BiSiTe$_{3}$ (space group R-3, No. 148)
functional: r2SCAN+D4
mean atomic volume: 34.0 Å³ per atom

NaBa$_{2}$H$_{2}$I$_{3}$ (space group Imm2, No. 44)
functional: r2SCAN
mean atomic volume: 33.7 Å³ per atom